{"formula": "Sr₂SiO₄", "sg": "Fddd", "xc": "HSE", "elastic Debye temperature [K]": 382.9}
{"formula": "Li₂RbPSe₄", "sg": "I4̄2m", "xc": "GGA-PBEsol", "elastic Debye temperature [K]": 208.7}
{"formula": "BAl₃P₃Sb", "sg": "Pmm2", "xc": "PET-MAD-S 1.6 (machine-learned potential)", "elastic Debye temperature [K]": 452.4}
{"formula": "SrAuSi", "sg": "P-6m2", "xc": "GGA-PBEsol", "elastic Debye temperature [K]": 238.9}
{"formula": "MoNiCu₂", "sg": "P4mm", "xc": "GGA-PBEsol", "elastic Debye temperature [K]": 434.9}
{"formula": "La₂Fe₂Al₂C", "sg": "C2/m", "xc": "HSE12s", "elastic Debye temperature [K]": 353.6}
{"formula": "PbAl2S4", "sg": "I422", "xc": "GGA-PBEsol", "elastic Debye temperature [K]": 287.2}
{"formula": "Cu₂HgSnSeTe₃", "sg": "Cm", "xc": "GGA-PBEsol", "elastic Debye temperature [K]": 187.8}
{"formula": "Zn₃S₂Te", "sg": "R3m", "xc": "GGA-PBEsol", "elastic Debye temperature [K]": 290.2}
{"formula": "Ca₂MgTeO₆", "sg": "C2/m", "xc": "GGA-PBEsol", "elastic Debye temperature [K]": 562.8}
{"formula": "ZnAlPO", "sg": "Pca2₁", "xc": "MACE-MPA-0 (machine-learned potential)", "elastic Debye temperature [K]": 411.4}
{"formula": "Rb₂LiTeH", "sg": "P4/mmm", "xc": "GGA-PBEsol", "elastic Debye temperature [K]": 167.2}
{"formula": "Y₂SnC", "sg": "R3̄m", "xc": "GGA-PBEsol", "elastic Debye temperature [K]": 348.9}
{"formula": "PtCuAl₂", "sg": "Cmme", "xc": "GGA-PBEsol", "elastic Debye temperature [K]": 391.0}
{"formula": "Sr₂Pd₂Ag", "sg": "Immm", "xc": "HSE", "elastic Debye temperature [K]": 200.3}
{"formula": "Sc₂GaAl₃P₆", "sg": "P31m", "xc": "GGA-PBEsol", "elastic Debye temperature [K]": 339.6}